| crystal | symmetry | system | functional | theoretical widest gap near the Fermi level [eV] | theoretical gap between filled and empty levels [eV] |
|---|---|---|---|---|---|
| Ga2AlSb3 | P3m1 | neutral vacant gallium site (site 2 of 2), supercell size: 24 atoms | DFT-PBEsol | 0.318 | 0.000 |
| alpha-sodium aluminate | R-3m | with +1.2% equibiaxial strain parallel to (0001) in the ordered crystal's frame | r2SCAN+rVV10 | 5.268 | 5.268 |